Simulation summary

* tetragonal perovskite strontium zirconate: BLYP electron effective mass 0.70 m_e
* Ru3MnO8 [C2/m]: GGA-PBEsol density of states within about 0.4 eV of the Fermi level 0.615 states/eV per atom, spin polarisation near the Fermi level 4.98 %, largest spin moment on one atom 2.475 μB
* Au2In3Bi [R3m]: GGA-PBEsol formation energy -0.17 eV/atom
* rhombohedral LaScS2Cl2 [R3m, rhombohedral], at 6 GPa: GGA-PBE volume 22.1 Å³/atom